First-principles data

formula & symmetry & case & functional & remark & result \\
\hline
reaction Si2H6* + Cl* → SiH3SiH2* + HCl* on Ir(111) precovered with 7.8 Cl per nm² & - & 1.03 nm² cell & harmonic transition-state theory on r2SCAN+rVV10//rev-vdW-DF2 & the same calculation in rev-vdW-DF2 missed its lab check on clean surfaces' barriers; a bond is so stretched that an adsorbate may be little more than its pieces; the layer rearranges into a higher form than its reference, and a lower one may exist; the search may have missed a lower arrangement of the layer; no saddle was found on the path; may be too fast, as any rise to the separated fragments isn't counted & log10(k_rev/s⁻¹) at 300 °C, per site at unit coverages 0.4 \\
amorphous In-Zn-O with In:Zn = 1:1 & - & H atom (neighbours Zn at 1.67 Å (which has 2 O), In at 1.91 Å (5 O); nearest O at 2.51 and 2.54 Å) at an O vacancy with one H 2.0 Å away (charge -1; as H on metal; the missing O was bonded to 3 In and 1 Zn; the metals nearest to the vacant site are Zn at 1.5 Å, In at 2.0 Å, In at 2.3 Å, In at 2.8 Å and In at 3.0 Å) & LAK on r2SCAN geometries & such values missed their lab check, which had only other elements; a learned potential made the glass; it may ionize in a larger cell; metals trap two of the electrons, and in HSE06 such forms are almost never as stable as charge +1; the sign means little, as η is near 1 & ²H quadrupole coupling constant C_Q 0.043 MHz; η (EFG) 0.98 \\
monoclinic gallium oxide & - & Mg at the Ga position complexed with Mg at the Ga position, charge +1, spin 3/2, on the Ga site with 6 O at a mean 2.00 Å and the Ga site with 6 O at a mean 2.00 Å, about C1 symmetry, nucleus: O with 3 Ga at 1.89 to 2.01 Å, 4.05 Å from the atom with the most spin & r2SCAN on HSE06 geometries & in a test radical the isotropic part was over 25% off the all-electron value & a_iso(¹⁷O) -20.9 MHz; ¹⁷O anisotropic HFCC A_aniso (A∥ = A_iso + 2A_aniso) -16.1 MHz \\
rutile GeO2 & P42/mnm & Mo on Ge's site, charge +1, spin 1/2, about D2h symmetry, nucleus: Mo with 6 O at 1.92 to 1.94 Å, part of the defect and with the most spin & PBEsol on HSE06 geometries & transition-metal guests' couplings missed their lab check; the orbital term is left out, and may be large & A_iso(⁹⁵Mo) 30.7 MHz; molybdenum-95 axial hyperfine coupling b (A∥ = a + 2b) 32.2 MHz \\
Ge dangling bond (backed by three O) with added O near the interface of GeO2 on Ge(001) & - & 3.6 Å into the amorphous GeO2 from interface 2 & HISS & one site in one model; shallow levels aren't counted; a lower structure may be missing; the passivant also bonds to other atoms; its rebonding leaves an atom further out short of a bond & preferred charge state for a Fermi level at the Ge valence-band edge 1 e; stable defect charge at the n-type limit of the Ge gap (E_F = E_CBM) -1 e \\
titanium monosilicide & Pnma & randomly placed interstitial C atoms, 6.2 per 100 lattice sites & r2SCAN on PBEsol geometries & the interstitials may not be on their most stable site & electronic density of states at the Fermi energy, N(E_F) 0.38 states/(eV atom) \\
gaseous TiI & - & name: titanium monoiodide & binary-encounter-Bethe (BEB) theory on G0W0 levels//ωB97X-D3(BJ) & not checked against measurements & σ_ion (total, electron impact, 50 eV) 11.0 Å²; σ_ion (total, electron impact, 70 eV) 10.9 Å²; σ_ion (total, electron impact, 100 eV) 10.0 Å²; σ_ion (total, electron impact, 200 eV) 7.52 Å²; σ_ion (total, electron impact, 500 eV) 4.26 Å²; σ_ion (total, electron impact, 1000 eV) 2.55 Å² \\
amorphous In-Ga-Zn oxide (In:Ga:Zn = 5:1:6) & - & O atom (of a hydroxyl; neighbours Zn at 2.05 Å (which has 4 O), In at 2.18 Å (6 O), In at 2.22 Å (5 O); H at 1.020 Å; 1.02 Å from the defect) at interstitial H (charge +1; as a hydroxyl; nearest metals Zn at 2.2 Å, In at 2.5 Å, Zn at 2.5 Å, In at 2.5 Å and In at 2.6 Å), 1 eV broadening, energy scale calibrated to ZnO's measured peak & r2SCAN with half a core hole & not checked against measurements; a learned potential made the glass & X-ray absorption cross-section σ at O K-edge peak 1 of 2 0.50 Mb; σ_peak (O K-edge, 2nd of 2 peaks) 1.66 Mb \\
Si0.5Ge0.5(100)-(2×1) slab whose dimer atoms each carry one H & - & reaction Si-H* + MgCp2 → Si-Mg(C5H5)* + CpH (ligand exchange on a hydrogen-ended surface), 1.22 nm² cell & r2SCAN+rVV10 & one random arrangement of the alloy & R(H-C) in the transition-state geometry, new bond 1.43 Å; R(Mg-Si) in the transition-state geometry, new bond 2.88 Å; R(Si-H) in the transition-state geometry, bond broken 1.80 Å; length of the shortest of 5 scissile Mg–C bonds in the TS geometry 2.38 Å; TS bond length r(Mg–C), longest of 5 bonds broken in the reaction 3.02 Å; lower bound on the TS imaginary frequency 807 cm^-1 \\
2H-tungsten diselenide & - & N at the Se position complexed with a Se vacancy, 2H polytype, at the measured lattice, charge -1, C1 symmetry, local vibrational mode: the 4th highest of 4, mostly of atoms other than the defect's N, in a phonon gap & r²SCAN & the ground state's spin is unsure & fraction of the mode's kinetic energy on a W atom 1.99 Å from the defect's N atom 0.20; fraction of the mode's kinetic energy on a W atom 2.01 Å from the defect's N atom 0.19; fraction of the mode's kinetic energy on a W atom 2.04 Å from the defect's N atom 0.17 \\
the reaction HCHO* → CH2* + O* on Ru(0001) precovered with 1.9 (MeCp) per nm² & - & 1.59 nm² cell & RPBE//rev-vdW-DF2 & not checked against measurements & ΔE_rxn (species adsorbed separately) -0.93 eV \\
wurtzite-phase AlN(0001) layer between two platinum (111) contacts held at the same potential & - & 8 cation planes thick, fcc Pt strained to fit the film, abrupt single-domain model, with 2/3 N added for each outermost cation at its top interface, polarized toward the top interface, planes counted from the interface that the polarization points away from & r2SCAN+rVV10 & not checked against measurements; an electrode reconstructed & out-of-plane polar cation–anion displacement δ_z in cation plane 1 0.51 Å; out-of-plane polar cation–anion displacement δ_z in cation plane 2 0.58 Å; out-of-plane polar cation–anion displacement δ_z in cation plane 3 0.58 Å; out-of-plane polar cation–anion displacement δ_z in cation plane 4 0.58 Å; out-of-plane polar cation–anion displacement δ_z in cation plane 5 0.58 Å; out-of-plane polar cation–anion displacement δ_z in cation plane 6 0.59 Å \\
amorphous 1:3:6 indium-gallium-zinc oxide & - & O atom (bonded to 2 In and 2 Zn at 1.97 to 2.37 Å), defect-free, quenched sample 6 & r2SCAN with semicore states & such values missed their lab check; a learned potential made the glass & ¹⁷O C_Q -1.68 MHz \\
ScF3(100) at its sixfold site & - & reaction Sc(OCH3)2* + F* → Sc vacancy + ScF(OCH3)2(g) at a top Sc atom (originally bonded to 6 F), 1.62 nm² cell & RPBE//r2SCAN+rVV10 & not checked against measurements; includes a rearrangement of the surface; the vacancy's form may be peculiar to r2SCAN+rVV10 & energy required for desorption of the etch product 3.87 eV \\
B at the fcc Cu Σ19(331)[1-10] symmetric tilt grain boundary & - & one solute atom per 1.11 nm² & RPBE & only its sign in r2SCAN was checked against measurements & Rice-Wang embrittlement energy per solute atom, signed negative for embrittlers and positive for cohesion enhancers, solute not redistributed after cleavage 0.91 eV \\
the aqueous cleavage of the Hf-O bond of Hf(OH)3-OHf(OH)3 (a cluster model of HfO2) by F⁻ & - & 6 further explicit waters, etchant at 1 mol/L, a path on which the metal first binds the new group & B3LYP-D4/C-PCM & this method missed its lab check; the metal has fewer neighbors than in many solids, so may react far more easily than its film; the metal may hold too few waters; ωB97M-V's barriers on metals are below measured ones; forms with a further bridge, which can be much lower, were left out & ΔG at 25 °C from the lower to the upper of the two points defining the ωB97M-V barrier 58.5 kJ mol⁻¹ \\